Ti10VCr (P-62m), 1/1 SL by revTPSS (remark: doubtful: it includes the strain energy of another functional's geometry) -> formation energy 0.1 eV/atom
V2Cr2GaSnC2 (P-3m1), 2/2 SL by GGA-PBEsol -> formation energy -0.3 eV/atom